First-principles data

With r2SCAN meta-GGA, we obtain for the trigonal NiIrF6(10-10) surface in P-31c, #163 (top layer NiF4, then Ir2F4) a moment within spheres of topmost atoms (Ni) of 1.62 μB and a moment within spheres of topmost atoms (Ir) of 0.49 μB. With r2SCAN meta-GGA, we obtain for the tetragonal CaZn2Al2(101) surface in I4/mmm, #139 (top layer Al, then Zn) a work function of 4.50 eV.